Simulation summary

formula; symmetry; functional; result
(110)-oriented Sc₄HfN₅ surface; I4/mmm, #139; the study of adsorption in HSE06 (starting from r²SCAN's structures); HSE06 adsorption energy of O -0.27 eV
(010)-oriented Sn₇GeO₁₆ surface; Immm, #71; r2SCAN; surface energy γ 1.26 J m-2
(120)-oriented Th₄Ge₃Bi surface; Pmmm, #47; r²SCAN+rVV10; WF 3.74 eV
Zr₂SiAsSeS; P4̄m2, #115; r2SCAN; magnetic moment per atom 0.00 μ_B/atom